Simulation summary

PBEsol gives the neutral Sb_Hf defect in SrHfNi2Sb2 (R3m, rhombohedral) (24-atom cell) a N(E) within ~0.4 eV of EF of 0.288 states/eV per atom.
SevenNet-l3i5+D3(BJ) (machine-learned potential) gives the As_Ge defect in 2H-Ge (1 in 36) a substitution energy E_sub of 0.15 eV.
r²SCAN gives Ba2SbTaO6 (P4/mmm, tetragonal) a theoretical bandgap energy of 0.00 eV.
PBE predicts that Ba2ZrPbO6 (P4/mmm, tetragonal) has a lattice constant a of 6.042 Å and a unit cell dimension c of 4.293 Å.
PBE gives the neutral Li_i defect in GeSi7 (C2/m, monoclinic) (32-atom cell) a maximum atomic displacement in the host lattice of 0.099 Å.
SCAN gives ReMo3Sb2S4 (Pm, monoclinic) (remark: doubtful: it includes the strain energy of another functional's geometry) a formation energy per atom of -0.47 eV/atom.
LDA gives the N_C defect (next to 4 Si) in HfSi4C5 (I-4, tetragonal) (1 in 20) a theoretical widest DOS gap near the Fermi level EF of 1.679 eV and a theoretical E_LUMO − E_HOMO of 0.000 eV.
LDA gives Pb2Si4C3Ge3 (Cm, monoclinic) a N(E) within ~0.4 eV of EF of 0.192 states/eV per atom.
PBEsol predicts that FePt2Ni2 (R-3m, rhombohedral) has an average volume per atom of 12.8 Å³ per atom.
PET-OMat-S (machine-learned potential) predicts that Ga3AlSb2As2 (Pm, monoclinic) has an average volume per atom of 26.7 Å³ per atom.
PBEsol predicts that the (1 1 0) surface of LiInO2 (I41/amd, tetragonal) (7.7 Å film) has an ionization potential of 5.24 eV.
PBE0@PBE gives the (1 1 0) surface of Ge2N2O (Cmc21, orthorhombic) (9.8 Å film) a theoretical bandgap energy of 4.23 eV.
PBE predicts that MoIrCuAl6 (Cm, monoclinic) has a N(E) within ~0.4 eV of EF of 0.438 states/eV per atom.
LDA predicts that the (1 0 0) surface of RhNiAs (P4/nmm, tetragonal) (5.3 Å film) (remark: doubtful) has a N(E) within ~0.2 eV of EF of 0.667 states/eV per atom.
PBE+D3(BJ) gives a 2D slab of In2TeSe (Cm, monoclinic) (1 layer) (remark: doubtful) an electron affinity of 4.09 eV.
PET-OMAD-S (machine-learned potential) gives the (11-20) surface of MgZn3O4 (P3m1, trigonal) (8.1 Å film) an E_surf of 1.15 J m⁻².
PBE gives MnCoFe4O8 (F-43m) an average volume per atom of 9.8 Å³ per atom.
HSE06@PBE predicts that the neutral In_Al defect (site 1 of 2) in InGaAl2O6 (R3, rhombohedral) (40-atom cell) has a theoretical widest DOS gap near the Fermi level EF of 4.489 eV and a theoretical E_LUMO − E_HOMO of 4.489 eV.
PBE gives ScInAl4N6 (Cm, monoclinic) a bulk modulus B of 171 GPa.
PBEsol gives the (0 0 1) surface of orthorhombic NiGe (8.6 Å film) a N(E) within ~0.2 eV of EF of 0.493 states/eV per atom.
PBE+D3(BJ) gives the neutral Vac_S defect in Ga4Se3S (P3m1, trigonal) (32-atom cell) a mean radial shift ⟨Δr⟩ of the defect's first neighbours (negative if inward) of -0.152 Å and a maximum atomic displacement in the host lattice of 0.152 Å.
WC gives Ge substituting for Al in fluorite-type Al2Cu (Fm-3m) (12.5% Ge) (remark: doubtful) a N(E) within ~0.4 eV of EF of 0.298 states/eV per atom.
r²SCAN gives the Li_Hg defect in Hg2ZnTe3 (C2, monoclinic) (1 in 8) a lattice constant a of 7.378 Å, a lattice parameter b of 4.747 Å, a unit cell dimension c of 10.23 Å, a mean distance between the dopant and its 2 nearest neighbours of 2.763 Å and a relative change in volume per atom of -3.467 %.
GLLB-SC predicts that wurtzite ZnO (P63mc) has a theoretical bandgap energy of 2.24 eV. When ZnO (P63mc) is measured, the band gap is 3.4 eV (298 K).